We ran HSE06 with spin-orbit coupling on InGaSnGe2Te in Pmma, no. 51 and found that its E_inv (HSE06, negative for inverted bands) is -0.56 eV.